First-principles data

crystal, symmetry, method, energy separation between the two highest valence bands [eV]
monoclinic Ca₂SiSe₄, "P2₁/m, no. 11", r2SCAN+rVV10, 0.46
rhombohedral TbTlTe₂, "R3̄m, no. 166", r2SCAN+rVV10, 0.91